DFT results

| compound | space group | case | method | remark | cell volume per atom [Å³ per atom] |
|---|---|---|---|---|---|
| CoMg$_2$Sr$_3$O$_6$ | C2 | - | DFT (PBEsol) | - | 15 |
| ZnCdMg$_2$Se$_4$ | R3m | - | DFT (r2SCAN) | - | 26 |
| PtPdCd$_2$H$_8$ | C2/m | - | HSE12+SOC | - | 10 |
| HfSiCSn | R3m | - | AM05 | - | 18 |
| AlB$_2$N$_3$ | P6$_3$mc | under 8 GPa pressure | DFT (PBEsol) | - | 7 |
| Al$_2$InNP$_2$ | P3m1 | under 4 GPa pressure | rSCAN | - | 18 |
| Co$_2$RuScC | P4/mmm | - | hybrid DFT (HSE06) | doubtful | 12 |
| ZrHf$_2$S$_5$Se | Cm | - | rVV10 | - | 23 |
| Mo$_2$WTaN$_4$ | P$\bar{3}$m1 | under 6 GPa pressure | SevenNet-0 (machine-learned potential) | - | 10 |
| hafnium indium carbide | R3m | - | PET-OMAD-S (machine-learned potential) | - | 17 |
| Mg2TiCu | I4/mmm | - | PET-OMat-S (machine-learned potential) | - | 18 |
| PdNiPt$_8$ | P4/m | +1.6% (001) biaxial strain | hybrid DFT (HSE06) | doubtful | 15 |
| FeCo2In4 | I4/mmm | - | DFT (r2SCAN) | doubtful: the run may have ended in a false, metastable or unconverged electronic or spin state | 18 |
| Zn$_3$CdSe$_2$Te$_2$ | R3m | +2.25% uniaxial strain parallel to [11$\bar{2}$0] | DFT (r2SCAN) | - | 27 |
| BeCdSSe | Cm | - | DFT (r2SCAN) | - | 21 |
| PtMo$_5$ | Cmmm | - | PET-OMat-S (machine-learned potential) | - | 16 |
| Cs4TeSeS4 | Cm, no. 8 | - | SCAN+rVV10 | - | 35 |
| Mo$_6$Ta$_2$TiZr | Amm2 | -1.5% (001) biaxial strain | DFT (r2SCAN) | - | 16 |
| Ca$_4$TeSeF$_4$ | Cmmm | - | PET-OMAD-S (machine-learned potential) | - | 18 |
| SrLi2GeS2Se2 | C2 | -2% biaxial strain in the (001) plane | DFT (r2SCAN) | - | 22 |
| Al$_3$P$_2$As | P6$_3$mc | - | vdW-DF2 | - | 23 |
| lithium hexafluorostannate | P$\bar{3}$1m | - | DFT (r2SCAN) | - | 11 |
| Ga$_2$In$_5$P$_5$As$_2$ | R3m | under 3 GPa pressure | DFT (r2SCAN) | - | 24 |
| Al5Ge3 | P1 | - | MACE-MPA-0 (machine-learned potential) | - | 21 |